Computed values

formula, functional, remark, work of separation [J/m²]
Im-3m Mo(110) on Fd-3m ZnAl2O4(110), r2SCAN+rVV10, this method failed a lab check: work of separation, 2.10
film of orthorhombic NbB (010) on hexagonal AlN (10-10), r2SCAN+rVV10, this method failed a lab check: work of separation, 2.85